First-principles data

GW (G0W0@r²SCAN) gives rhombohedral SrKCl₃ (#161) a theoretical E_g of 8.55 eV.
PBE gives cubic WLi₂O₄ (#227) a theoretical E_g of 4.74 eV. Experiment gives WLi2O4 (R-3) an optical gap of 4.1 eV (direct allowed Tauc fit, UV-Vis Kubelka-Munk Tauc plot).
HSE06 predicts that tetragonal W₂YRbO₈ (#126) has a theoretical E_g of 6.07 eV.
HSE06 predicts that rhombohedral In₄CdSb₄Se (#160) has a theoretical E_g of 0.32 eV.